Simulation summary

gas-phase reaction AlH2(CH3) → AlH(CH2) + H2
functional: CCSD(T)//PBE0-D3(BJ)
remark: the same calculation in ωB97M-V missed its lab check on main-group barriers
activation enthalpy at 298 K (one step): 286.9 kJ/mol

gas-phase formation of MoO<sub>2</sub>(SiH<sub>3</sub>)F and HF from MoO<sub>2</sub>F<sub>2</sub> and SiH<sub>4</sub> by silylation
functional: PW6B95-D3(BJ)//ωB97X-D3(BJ)
remark: not checked against measurements
activation enthalpy at 298 K (from separated reactants, singlet path): 162.2 kJ/mol

the gas-phase reaction ZrBr4 + NH3 → ZrBr3(NH2) + HBr
functional: r2SCAN-D4//PBE0-D3(BJ)
remark: not checked against measurements; the saddle lies below the separated products; the barrier from the reactants' complex may be much higher
activation enthalpy at 298 K (one step, from separated reactants): 68.4 kJ/mol

gas-phase reaction TaEtF4 → TaHF4 + C2H4
functional: r2SCAN-D4//PBE0-D3(BJ)
remark: not checked against measurements; the saddle lies below the separated products
activation enthalpy at 298 K (one step): 140.4 kJ/mol

gas-phase reaction TiI4 + HF → TiFI3 + HI
functional: r2SCAN-D4//PBE0-D3(BJ)
remark: not checked against measurements; the barrier from the reactants' complex may be much higher
activation enthalpy at 298 K (one step, from separated reactants): 19.9 kJ/mol

gas-phase reaction (CH3)2NNH2 → CH3NCH2 + NH3
functional: RPBE//PBE0-D3(BJ)
remark: the same calculation in ωB97M-V missed its lab check on main-group barriers
activation enthalpy at 298 K (one step): 268.7 kJ/mol

gas-phase reaction SiH3(NiPr2) + HF → SiH2F(NiPr2) + H2
functional: PBE0-D3(BJ)
remark: not checked against measurements; the barrier from the reactants' complex may be much higher
activation enthalpy at 298 K (one step, from separated reactants): 94.3 kJ/mol
activation entropy at 298 K and 1 bar (one step, from separated reactants): -153 J/(mol K)

gas-phase reaction NbF<sub>5</sub> + HI → NbF<sub>4</sub>I + HF
functional: PW6B95-D3(BJ)//ωB97X-D3(BJ)
remark: the same calculation in ωB97M-V missed its lab check on activation energies
activation enthalpy at 298 K (from separated reactants, singlet path): 42.6 kJ/mol

ligand-exchange pathway from Al(CH<sub>3</sub>)<sub>2</sub>Cl + SiCl<sub>4</sub> to Al(CH<sub>3</sub>)Cl<sub>2</sub> + SiCl<sub>3</sub>CH<sub>3</sub> in the gas phase
functional: r2SCAN-D4//ωB97X-D3(BJ)
remark: not checked against measurements
activation enthalpy at 298 K (from separated reactants, singlet path): 81.8 kJ/mol

gas-phase reaction BiH2(NiPr2) → BiH2(NHiPr) + propene
functional: PBE0-D3(BJ)
remark: not checked against measurements
activation enthalpy at 298 K (one step): 241.0 kJ/mol
activation entropy at 298 K and 1 bar (one step): 9 J/(mol K)

gas-phase reaction NbO(NMe2)3 → Nb(O)H(NMe2)2 + MeN=CH2
functional: ωB97M-V//PBE0-D3(BJ)
remark: not checked against measurements
activation enthalpy at 298 K (one step): 190.7 kJ/mol
Gibbs energy of activation at 298 K and 1 bar (one step): 190 kJ/mol
Gibbs energy of activation at 500 K and 1 bar (one step): 191 kJ/mol
Gibbs energy of activation at 700 K and 1 bar (one step): 191 kJ/mol

gas-phase formation of MoO<sub>2</sub>(SiH<sub>3</sub>)Br and HBr from MoO<sub>2</sub>Br<sub>2</sub> and SiH<sub>4</sub> by silylation
functional: CCSD(T)//ωB97X-D3(BJ)
remark: not checked against measurements; its basis overbinds saddles with such heavy atoms, so the barrier is probably too low
activation enthalpy at 298 K (from separated reactants, singlet path): 159.8 kJ/mol

gas-phase reaction SiH3(NsBu2) + H2O → SiH2(NsBu2)(OH) + H2
functional: r2SCAN-D4//PBE0-D3(BJ)
remark: not checked against measurements; the barrier from the reactants' complex may be much higher
activation enthalpy at 298 K (one step, from separated reactants): 116.5 kJ/mol

gas-phase reaction AlH2(EtCp) → AlH2(CH3) + cyclo[C(CH2)CHCHCHCH]
functional: RPBE//PBE0-D3(BJ)
remark: the same calculation in ωB97M-V missed its lab check on main-group barriers; a bond opens before this saddle, over an unknown barrier
activation enthalpy at 298 K (one step): 167.5 kJ/mol

reaction NbCl<sub>5</sub>(g) + SiH<sub>3</sub>N(CH<sub>3</sub>)<sub>2</sub>(g) → Nb(N(CH<sub>3</sub>)<sub>2</sub>)Cl<sub>4</sub>(g) + SiH<sub>3</sub>Cl(g) (ligand exchange)
functional: r2SCAN-D4//ωB97X-D3(BJ)
remark: not checked against measurements
activation enthalpy at 298 K (from separated reactants, singlet path): 20.7 kJ/mol

the gas-phase oxidative addition RhCp + CH3OH → RhH(CH3O)Cp
functional: PBE0-D3(BJ)//ωB97X-D3(BJ)
remark: the same calculation in ωB97M-V missed its lab check on activation energies
activation enthalpy at 298 K (from separated reactants, singlet path): 2.1 kJ/mol